Simulation summary

At the DD-PBE0 on HSE06 geometries level, Ge on Ga's site next to Li on Ga's site in wurtzite GaN (P63mc) (charge +1, spin 1, about C1 symmetry, nucleus: Ga with 4 N at 1.92 to 1.95 Å, 3.88 Å from the atom with the most spin) shows a nuclear quadrupole coupling constant (NQCC) of gallium-69 of 12.9 MHz and a Voronoi atomic spin population ρ of -0.006 electrons.

At the hybrid DFT (HSE06) level, Li on Ga's site next to a vacancy of O in β-Ga2O3 (C2/m) (charge -1, spin 1/2, on the O site with 3 Ga at a mean 1.91 Å and the Ga site with 6 O at a mean 2.00 Å, about C1 symmetry, nucleus: Ga with 3 O at 1.85 to 1.90 Å, with the most spin) (remark: this charge is never the stable one) shows a nuclear quadrupole coupling constant (NQCC) of gallium-69 of -11.8 MHz, a quadrupole asymmetry parameter of 0.66, a Voronoi atomic spin population ρ of 0.525 electrons, a net s-electron spin within the atom's projector augmented-wave sphere of 0.156 electrons, a l = 1 component of the spin population in the atom's PAW sphere of 0.135 electrons and a d-orbital spin population in the atom's PAW sphere of 0.005 electrons.